Calculated properties

According to rev-vdW-DF2, Ru(C₂H₅) adsorbed on the Ru(10-15) surface (remark: this method missed its lab check) has an energy of formation from Ru(s), CH₄(g) and H₂(g) of 0.80 eV.